Q: What does MS1 give for trigonal Ti6CO2 [P-31m, no. 162]?
A: The density of states within about 0.2 eV of the Fermi level is 0.753 states/eV per atom.

Q: What does vdW-DF-cx give for tetragonal Ni4BC [P4/mmm, no. 123] (in the Ag4BC lattice)?
A: The density of states within about 0.2 eV of the Fermi level is 0.572 states/eV per atom.

Q: What does r2SCAN-L give for Ti6InSb2 [P-62m]?
A: The density of states within about 0.2 eV of the Fermi level is 0.575 states/eV per atom.

Q: What does TM give for trigonal In2Se [P-3m1, no. 164] (-1.5% biaxial (11-20) strain at constant perpendicular cell length)?
A: The density of states within about 0.2 eV of the Fermi level is 0.329 states/eV per atom and the mean Fermi velocity is 9.638 10⁵ m/s.

Task: estimate the PBEsol+SOC result for tetragonal TaTiNi2Ge4 [P4mm, no. 99] (under an applied pressure of 10 GPa).
Answer: density of states within about 0.2 eV of the Fermi level 0.734 states/eV per atom, largest spin moment on one atom 0.150 μB and largest orbital moment on one atom, in size 0.016 μB

Q: What does PBEsol give for MgLu3N [Pm-3m]?
A: The density of states within about 0.2 eV of the Fermi level is 1.071 states/eV per atom, the shear modulus (Hill average) is 51.18 GPa, the Young's modulus (Hill average) is 127.6 GPa, the elastic constant C11 is 134.6 GPa, the elastic constant C12 is 58.49 GPa and the elastic constant C44 is 62.43 GPa.

Task: estimate the r²SCAN result for rock salt TiC (+2% [111] uniaxial strain, lateral dimensions fixed).
Answer: density of states within about 0.2 eV of the Fermi level 0.133 states/eV per atom, energy relative to the unstrained cell 6.098 meV/atom and uniaxial stress, positive in tension 9.760 GPa

Task: estimate the OFR2 result for orthorhombic YSn [Cmcm, no. 63].
Answer: density of states within about 0.2 eV of the Fermi level 0.533 states/eV per atom and mean Fermi velocity 4.730 10⁵ m/s

Q: What does r²SCAN give for VGa [Cmmm]?
A: The density of states within about 0.2 eV of the Fermi level is 0.685 states/eV per atom, the mean Fermi velocity is 4.150 10⁵ m/s, the shear modulus (Hill average) is 74.10 GPa, the Young's modulus (Hill average) is 193.1 GPa, the Poisson's ratio (Hill average) is 0.303 and the longitudinal speed of sound in a polycrystal is 5.992 km/s.

Task: estimate the PBEsol result for tetragonal W2IrRh [I4/mmm, no. 139].
Answer: density of states within about 0.2 eV of the Fermi level 0.444 states/eV per atom, mean Fermi velocity 7.386 10⁵ m/s, shear modulus (Hill average) 191.0 GPa, Young's modulus (Hill average) 483.4 GPa, elastic constant C11 494.8 GPa and elastic constant C12 308.3 GPa

Q: What does LDA give for TaPt3 [Pm-3m]?
A: The density of states within about 0.2 eV of the Fermi level is 1.270 states/eV per atom and the mean Fermi velocity is 2.510 10⁵ m/s.

Task: estimate the HSEsol result for tetragonal PdNi2Ga [P4/mmm, no. 123] (+1.6% biaxial (110) strain at constant perpendicular cell length).
Answer: density of states within about 0.2 eV of the Fermi level 0.247 states/eV per atom, spin polarisation near the Fermi level -1.13 %, largest spin moment on one atom 0.752 μB, energy relative to the unstrained cell 7.266 meV/atom and mean in-plane stress, positive in tension 6.040 GPa